| formula | symmetry | case | theory | result |
|---|---|---|---|---|
| CaOsB | P4/nmm | wavelength: 1000, thickness: 10 | r2SCAN | yellowness (b*) -13; C*_ab 14; flat-surface solar absorptance 57 %; light transmittance τ_v of a layer of thickness 10 nm under daylight illumination 72 %; spectral width of the hyperbolic region 0.00 eV; variation of reflectance R with polarisation at 1000 nm 26 points |
| SrCu | Cmcm | wavelength: 555, thickness: 10 | PBEsol | yellowness (b*) 16; C*_ab 16; flat-surface solar absorptance 38 %; light transmittance τ_v of a layer of thickness 10 nm under daylight illumination 46 %; spectral width of the hyperbolic region 0.00 eV; variation of reflectance R with polarisation at 555 nm 21 points |
| Sc5Mo4Ru6 | I4/mmm | wavelength: 633, thickness: 10 | PBEsol | yellowness (b*) 3; C*_ab 3; flat-surface solar absorptance 36 %; light transmittance τ_v of a layer of thickness 10 nm under daylight illumination 18 %; spectral width of the hyperbolic region 0.00 eV; variation of reflectance R with polarisation at 633 nm 1 points |
| Zr2B | P-3m1 | wavelength: 633, thickness: 10 | PBEsol | yellowness (b*) 2; C*_ab 3; flat-surface solar absorptance 38 %; light transmittance τ_v of a layer of thickness 10 nm under daylight illumination 23 %; spectral width of the hyperbolic region 0.00 eV; variation of reflectance R with polarisation at 633 nm 6 points |
| NdRu2Ir2B4 | P-4 | wavelength: 633, thickness: 10 | r2SCAN+rVV10 | yellowness (b*) 1; C*_ab 1; flat-surface solar absorptance 49 %; light transmittance τ_v of a layer of thickness 10 nm under daylight illumination 21 %; spectral width of the hyperbolic region 0.07 eV; variation of reflectance R with polarisation at 633 nm 3 points |
| Pt2Ga2Sn | P-3m1 | wavelength: 633, thickness: 10 | PBEsol | yellowness (b*) 9; C*_ab 9; flat-surface solar absorptance 25 %; light transmittance τ_v of a layer of thickness 10 nm under daylight illumination 26 %; spectral width of the hyperbolic region 0.00 eV; variation of reflectance R with polarisation at 633 nm 11 points |
| L12 Pt3Ge | Pm-3m | wavelength: 800, thickness: 10 | PBEsol | yellowness (b*) 1; C*_ab 8; flat-surface solar absorptance 44 %; light transmittance τ_v of a layer of thickness 10 nm under daylight illumination 6 %; spectral width of the hyperbolic region 0.00 eV; variation of reflectance R with polarisation at 800 nm 0 points |
| Na3Pt4B2 | Amm2 | wavelength: 633, thickness: 10 | PBEsol | yellowness (b*) -10; C*_ab 10; flat-surface solar absorptance 64 %; light transmittance τ_v of a layer of thickness 10 nm under daylight illumination 51 %; spectral width of the hyperbolic region 0.22 eV; variation of reflectance R with polarisation at 633 nm 20 points |
| As3P | R3m | wavelength: 633, thickness: 10 | PBEsol | yellowness (b*) -5; C*_ab 6; flat-surface solar absorptance 33 %; light transmittance τ_v of a layer of thickness 10 nm under daylight illumination 10 %; spectral width of the hyperbolic region 0.00 eV; variation of reflectance R with polarisation at 633 nm 11 points |
| Ta2CrB6 | P6/mmm | wavelength: 633, thickness: 10 | PBEsol | yellowness (b*) 4; C*_ab 5; flat-surface solar absorptance 35 %; light transmittance τ_v of a layer of thickness 10 nm under daylight illumination 24 %; spectral width of the hyperbolic region 0.00 eV; variation of reflectance R with polarisation at 633 nm 6 points |
| MoNiP8 | P-31c | wavelength: 633, thickness: 10 | PBEsol | yellowness (b*) 1; C*_ab 1; flat-surface solar absorptance 45 %; light transmittance τ_v of a layer of thickness 10 nm under daylight illumination 17 %; spectral width of the hyperbolic region 0.00 eV; variation of reflectance R with polarisation at 633 nm 4 points |
| MgHgCd | I4mm | wavelength: 300, thickness: 10 | PBEsol | yellowness (b*) 0.00; C*_ab 0.00; flat-surface solar absorptance 18 %; light transmittance τ_v of a layer of thickness 10 nm under daylight illumination 14 %; spectral width of the hyperbolic region 0.00 eV; variation of reflectance R with polarisation at 300 nm 2 points |
| BaHg2Tl6 | P-31m | wavelength: 633, thickness: 10 | r2SCAN | yellowness (b*) 1; C*_ab 2; flat-surface solar absorptance 23 %; light transmittance τ_v of a layer of thickness 10 nm under daylight illumination 26 %; spectral width of the hyperbolic region 0.00 eV; variation of reflectance R with polarisation at 633 nm 2 points |
| Sr3RhSi | P4/nmm | wavelength: 633, thickness: 10 | PBEsol | yellowness (b*) 18; C*_ab 18; flat-surface solar absorptance 42 %; light transmittance τ_v of a layer of thickness 10 nm under daylight illumination 51 %; spectral width of the hyperbolic region 0.00 eV; variation of reflectance R with polarisation at 633 nm 3 points |
| PdAuAl4 | P4/mmm | wavelength: 633, thickness: 10 | PBE | yellowness (b*) -3; C*_ab 36; flat-surface solar absorptance 26 %; light transmittance τ_v of a layer of thickness 10 nm under daylight illumination 60 %; spectral width of the hyperbolic region 0.00 eV; variation of reflectance R with polarisation at 633 nm 0 points |
| Sr3Au2 | R-3 | wavelength: 633, thickness: 10 | PBEsol | yellowness (b*) 9; C*_ab 9; flat-surface solar absorptance 36 %; light transmittance τ_v of a layer of thickness 10 nm under daylight illumination 48 %; spectral width of the hyperbolic region 0.00 eV; variation of reflectance R with polarisation at 633 nm 4 points |
| TlPm2I2 | R-3m | wavelength: 530, thickness: 10 | r2SCAN | yellowness (b*) 12; C*_ab 12; flat-surface solar absorptance 63 %; light transmittance τ_v of a layer of thickness 10 nm under daylight illumination 56 %; spectral width of the hyperbolic region 0.14 eV; variation of reflectance R with polarisation at 530 nm 35 points |
| YPd2Si2 | I4/mmm | wavelength: 800, thickness: 10 | PBEsol | yellowness (b*) 13; C*_ab 13; flat-surface solar absorptance 40 %; light transmittance τ_v of a layer of thickness 10 nm under daylight illumination 40 %; spectral width of the hyperbolic region 0.00 eV; variation of reflectance R with polarisation at 800 nm 24 points |
| WCrCo2B2 | Pmn2_1 | wavelength: 450, thickness: 10 | PBEsol | yellowness (b*) 3; C*_ab 3; flat-surface solar absorptance 37 %; light transmittance τ_v of a layer of thickness 10 nm under daylight illumination 15 %; spectral width of the hyperbolic region 0.00 eV; variation of reflectance R with polarisation at 450 nm 11 points |
| CsPd4Bi5 | P-6m2 | wavelength: 633, thickness: 10 | r2SCAN+rVV10 | yellowness (b*) 6; C*_ab 7; flat-surface solar absorptance 31 %; light transmittance τ_v of a layer of thickness 10 nm under daylight illumination 31 %; spectral width of the hyperbolic region 0.02 eV; variation of reflectance R with polarisation at 633 nm 17 points |
| KBaGe3Te | Cmcm | wavelength: 633, thickness: 10 | r2SCAN+rVV10 | yellowness (b*) 1; C*_ab 7; flat-surface solar absorptance 55 %; light transmittance τ_v of a layer of thickness 10 nm under daylight illumination 65 %; spectral width of the hyperbolic region 1.90 eV; variation of reflectance R with polarisation at 633 nm 58 points |
| Li5PtBi2 | P-4m2 | wavelength: 633, thickness: 10 | r2SCAN | yellowness (b*) -9; C*_ab 9; flat-surface solar absorptance 57 %; light transmittance τ_v of a layer of thickness 10 nm under daylight illumination 48 %; spectral width of the hyperbolic region 0.00 eV; variation of reflectance R with polarisation at 633 nm 5 points |
| Sr2Zn3 | Cmcm | wavelength: 555, thickness: 10 | PBEsol | yellowness (b*) 10; C*_ab 10; flat-surface solar absorptance 29 %; light transmittance τ_v of a layer of thickness 10 nm under daylight illumination 48 %; spectral width of the hyperbolic region 0.00 eV; variation of reflectance R with polarisation at 555 nm 34 points |
| CaMgIn2 | Fm-3m | wavelength: 555, thickness: 10 | PBEsol | yellowness (b*) 0.00; C*_ab 17; flat-surface solar absorptance 23 %; light transmittance τ_v of a layer of thickness 10 nm under daylight illumination 39 %; spectral width of the hyperbolic region 0.00 eV; variation of reflectance R with polarisation at 555 nm 0 points |